tetragonal BVO (P4/nbm) | DFT (r2SCAN) | elastic stiffness constant C33: 232.4 GPa | elastic stiffness constant C44: 54.75 GPa | polycrystalline Poisson's ratio ν (Hill average): 0.342 | polycrystalline longitudinal sound velocity: 5.315 km/s | transverse wave speed cT in a polycrystalline solid: 2.608 km/s | Debye temperature from elastic constants: 374.7 K
tetragonal Al4 Cu1 Ni1 W2 (P4/mmm) | DFT (PBEsol) | elastic stiffness constant C33: 211.2 GPa | elastic stiffness constant C44: 71.36 GPa | polycrystalline Poisson's ratio ν (Hill average): 0.338
tetragonal Th2 Zn1 (I4/mcm) | DFT (PBEsol) | elastic stiffness constant C33: 106.2 GPa | elastic stiffness constant C44: 40.01 GPa | polycrystalline Poisson's ratio ν (Hill average): 0.316 | polycrystalline longitudinal sound velocity: 3.226 km/s | transverse wave speed cT in a polycrystalline solid: 1.673 km/s | Debye temperature from elastic constants: 188.9 K
rhombohedral O3 Sc4 Se3 (R32) | DFT (PBE) | elastic stiffness constant C33: 149.9 GPa | elastic stiffness constant C44: 40.80 GPa | maximum zone-centre vibrational frequency of the computational cell: 390.5 cm-1 | polycrystalline Poisson's ratio ν (Hill average): 0.330 | polycrystalline longitudinal sound velocity: 5.919 km/s | transverse wave speed cT in a polycrystalline solid: 2.983 km/s
rhombohedral ordered Sn0.75Ge0.25I2 (R-3m) | DFT-LDA | elastic stiffness constant C33: 22.99 GPa | elastic stiffness constant C44: 5.60 GPa | maximum zone-centre vibrational frequency of the computational cell: 155.7 cm-1 | mixing energy relative to GeI2 and SnI2 in the R-3m structure: 5.130 meV atom⁻¹ | polycrystalline Poisson's ratio ν (Hill average): 0.299
Si3Ge2Sn (P3m1) | DFT (PBEsol) | elastic stiffness constant C33: 155.0 GPa | elastic stiffness constant C44: 42.33 GPa | polycrystalline Poisson's ratio ν (Hill average): 0.232 | Vickers hardness HV from an empirical formula: 7.202 GPa | polycrystalline longitudinal sound velocity: 5.733 km/s | transverse wave speed cT in a polycrystalline solid: 3.388 km/s
AuGaTe2 (P3m1) | DFT (PBE) | elastic stiffness constant C33: 72.20 GPa | elastic stiffness constant C44: 10.15 GPa
rhombohedral In1 O6 Sc3 (R3) | DFT (PBEsol) | elastic stiffness constant C33: 244.5 GPa | elastic stiffness constant C44: 78.29 GPa | maximum zone-centre vibrational frequency of the computational cell: 629.7 cm-1 | polycrystalline Poisson's ratio ν (Hill average): 0.314 | polycrystalline longitudinal sound velocity: 7.649 km/s | transverse wave speed cT in a polycrystalline solid: 3.982 km/s